First-principles data

Crystal  Space group  System  Functional  Result
Hf3Ru3BiAs2  P3, No. 143  -  DFT-PBEsol  N(E) within ~0.2 eV of EF 0.476 states/eV per atom
ScAl3O6  P-3m1  at 8 GPa  hybrid DFT (HSE06)  calculated electronic band gap 6.1 eV
AuNiSn2  P3m1, No. 156  -  DFT-PBE  theoretical density 10.06 g/cm^3; ⟨dNN⟩ 2.649 Å; unit cell dimension a 4.164 Å; unit-cell edge length c 16.26 Å; average Ni-site bond length (8 nearest neighbors) 2.654 Å
MgCd5S3Te3  Pm, No. 6  (001) plane strained biaxially by +3.6%  DFT-PBE  calculated minimum direct band gap 0.605 eV